Within DFT (PBE), BVO4 (I-4) (at 2 GPa) (remark: doubtful) is found to have an electron effective mass m* of 2.66 m0.
Ge2SbScTe5 (P3m1) (+2% uniaxial strain along [1-100]) was studied in DFT (PBEsol), where its electron effective mass m* equals 0.16 m0.
MgCdGe2P4 (I-4) (-2.4% biaxial strain in the (001) plane) was studied in vdW-DF (remark: doubtful), where its electron effective mass m* equals 0.15 m0.
SnTiPb2O6 (Pmm2) was studied in DFT (PBEsol), where its electron effective mass m* equals 0.62 m0.
Within DFT (PBEsol), AlGa3In2As6 (P1) ((001) plane strained biaxially by -2.4%) (remark: doubtful: it relaxed to a cell whose proportions differ from the given one's by over 8%) is found to have an electron effective mass m* of 0.03 m0.
MgPbSSe (R3m) was studied in DFT (PBEsol), where its electron effective mass m* equals 0.27 m0.
AlIn5P6 (Cm) (-1% strain applied along the [001] axis) was studied in DFT (PBEsol), where its electron effective mass m* equals 0.08 m0.
Ga2PAs (P3m1) was studied in DFT (PBEsol), where its electron effective mass m* equals 0.15 m0.
TiGa2SrO6 (R32) was studied in LAK, where its electron effective mass m* equals 1.15 m0.
Within GFN1-xTB (tight binding), h-boron nitride ((0001)-plane biaxial strain: +3%, cell clamped out of plane) is found to have an electron effective mass m* of 0.74 m0.
An atomically thin sheet of AlSe (aluminum monoselenide) was studied in WC, where its electron effective mass m* equals 0.33 m0.
Within TPSS, GaB3N2P2 (P3m1) is found to have an electron effective mass m* of 0.33 m0.
Within DFT (PBEsol), CaCH2O3Cl (C2/m) (-1% biaxial strain in the (001) plane) (remark: doubtful) is found to have an electron effective mass m* of 3.14 m0.
Al2NP (P-6m2) was studied in r2SCAN+rVV10, where its electron effective mass m* equals 0.16 m0.
alpha-silver orthovanadate ((001) plane strained biaxially by +3%) was studied in DFT (r2SCAN) (remark: doubtful), where its electron effective mass m* equals 1.90 m0.
CsPbSnI5 (Fmmm) was studied in DFT-LDA (remark: doubtful), where its electron effective mass m* equals 0.33 m0.
Within mBJ, SnHfGe2O8 (Cmm2) ((010)-plane biaxial strain: +2.4%, cell clamped out of plane) is found to have an electron effective mass m* of 0.33 m0.
Within PBE+D3(BJ), CdCa5O6 (Cm) is found to have an electron effective mass m* of 0.43 m0.
Within DFT (PBE), ZrGe2O6 (C222) (using the TiGe2O6 cell parameters) (remark: doubtful) is found to have an electron effective mass m* of 0.76 m0.
Zn3Cd2MgO6 (C222) ((010)-plane biaxial strain: +1%, cell clamped out of plane) was studied in PBEsol+D3, where its electron effective mass m* equals 0.12 m0.
CdPO3 (R3) was studied in DFT (PBE), where its electron effective mass m* equals 1.44 m0.
P4O3S3 (C2) was studied in PBE+D3(BJ), where its electron effective mass m* equals 0.63 m0.
ScGe2NbO8 (I-4) (+1% strain applied along the [001] axis) was studied in DFT (PBE) (remark: doubtful), where its electron effective mass m* equals 2.01 m0.
tetragonal Ru2Ge3 ((001)-plane biaxial strain: +1.5%, cell clamped out of plane) was studied in DFT-LDA (remark: doubtful: the gap is so narrow that the bands may be inverted), where its electron effective mass m* equals 2.22 m0.